At the HISS level, V_O near the SiO₂/4H-SiC(11̄00) interface (3.2 Å from interface 2 in a-SiO₂, coordinated by 2 Si) (remark: one site in one model; one charge is only metastable; the same calculation in HSE06 missed its lab check) shows an E_t − E_v (+1/0), 4H-SiC of -0.06 eV.